## AlAs in F-43m, in uniaxial strain normal to (100), lateral lattice held
DFT (r2SCAN) results
length of the most stretched Al–As bond at 0% tensile strain: 2.457 angstrom
length of the most stretched Al–As bond at 1.2% tensile strain: 2.467 angstrom
length of the most stretched Al–As bond at 3% tensile strain: 2.482 angstrom
length of the most stretched Al–As bond at 6% tensile strain: 2.508 angstrom
length of the most stretched Al–As bond at 9% tensile strain: 2.533 angstrom
length of the most stretched Al–As bond at 12% tensile strain: 2.560 angstrom